compound	system	functional	remark	log10 k_des (k_des in s⁻¹) for desorption of the intact molecule at 150 °C	log10 k_des (k_des in s⁻¹) for desorption of the intact molecule at 250 °C
clean (110) surface of tungsten	dichlorobis(cyclopentadienyl)hafnium adsorbed on a full inhibitor layer of acetylacetone (enol) (bound by Hacac → C5H7O2* + ½ H2; 2.7 per nm²), 1.48 nm² cell	transition-state theory on optB88-vdW//r2SCAN+rVV10	not checked against measurements; with estimated vibrations	11.2	12.4